Simulation summary

formula; system; method; remark; result
clean Mo(110); "reaction C6H6N* + H2O → aniline + OH* at a full inhibitor layer of aniline (bound by aniline → C6H6N* + ½ H2; 2.6 per nm²), at a gas pressure of 10 Pa, in a 1.54 nm² simulation cell"; transition-state theory on r2SCAN+rVV10; "this method missed its lab check on layers' densities and losses; the loss may only thin the layer"; "log10 of the net rate per site in s⁻¹ at 150 °C, for this reaction in the absence of competing ones -17.9; log10 of the net rate per site in s⁻¹ at 250 °C, for this reaction in the absence of competing ones -12.9; log10 of the net rate per site in s⁻¹ at 350 °C, for this reaction in the absence of competing ones -9.6; log10 of the net rate per site in s⁻¹ at 450 °C, for this reaction in the absence of competing ones -7.2"
amorphous gallium zinc oxide with an atomic Ga:Zn ratio of 2:1; "O atom (bonded to 1 Ga and 2 Zn; 3.02 Å from the defect) at interstitial H (charge +1; as a hydroxyl; nearest metals Zn at 2.3 Å, Ga at 2.4 Å, Zn at 2.6 Å, Zn at 2.8 Å and Ga at 3.1 Å)"; r²SCAN; "such values missed their lab check; a learned potential made the glass; the sign means little, as η is near 1"; "¹⁷O quadrupolar coupling constant C_Q -3.90 MHz; quadrupolar asymmetry parameter ηQ 1"